Simulation summary

Crystal & Symmetry & Method & Result \\
\hline
C14H17FN2O2S & P2_1, No. 4 & r2SCAN+SOC & valence spin splitting 0.00 meV; conduction spin splitting 0.00 meV \\
NaFeIn2F6 & Fm-3m, No. 225 & r2SCAN+U & energy above hull 122 meV/atom; density 4.65 g/cm³ \\
Zr8Ti & I4/mmm & r²SCAN & electrons outside the atoms per formula unit 0.02 \\
β-Ag2MoO4 & - & r2SCAN+SOC & valence split off energy 0.081 eV; valence spin splitting 0.00 meV; valence spin splitting coefficient α 0.00 eV Å; conduction spin splitting 0.00 meV; conduction spin splitting coefficient α 0.00 eV Å \\
SrYNi2Si4 & Amm2, No. 38 & r²SCAN & interband ε2 (3 eV) 12; interband ε2 (5 eV) 9.0 \\
K3VMo3O13·2H2O & C2/m & r²SCAN & elastic constant (C11) 43.6 GPa; elastic constant (C12) 23.6 GPa; elastic constant (C13) 20.6 GPa; elastic constant (C22) 48.8 GPa; elastic constant (C23) 19.6 GPa; elastic constant (C33) 58.6 GPa \\
RbTlMnCl4 & P2_1/m, No. 11 & r2SCAN+U+rVV10 & mean Bader basin volume (Rb) 27.4 Å³; mean Bader basin volume (Tl) 32.2 Å³; mean Bader basin volume (Mn) 13.5 Å³; mean Bader basin volume (Cl) 33.5 Å³ \\
CsAlVO(PO4)2·H2O & P2_1/c, No. 14 & r2SCAN+U & nearest neighbours (H–O) 0.96 Å; nearest neighbours (P–O) 1.51 Å; nearest neighbours (V–O) 1.59 Å; nearest neighbours (Al–O) 1.72 Å; nearest neighbours (Cs–O) 3.13 Å \\
K2Mo2O7 & P-1, No. 2 & HSE06 & calculated band gap 4.87 eV \\
Ta3Mo2Ir & Cmmm & r²SCAN & interband ε2 (0.5 eV) 55; interband ε2 (0.75 eV) 40; interband ε2 (1 eV) 41; interband ε2 (1.25 eV) 40; interband ε2 (1.5 eV) 37; interband ε2 (2 eV) 39 \\
C26H19N3O6 & C2, No. 5 & r2SCAN+rVV10 shifted to the HSE06 gap & refractive index at long wavelengths 1.78; electronic permittivity 3.17; refractive index at 589 nm 1.84; birefringence at long wavelengths 0.325; birefringence at 589 nm 0.364; Abbe number 19 \\
Ni2Pt3 & R-3m & r²SCAN & log moment slope with log volume 0.73; hydrostatic bulk modulus 229 GPa \\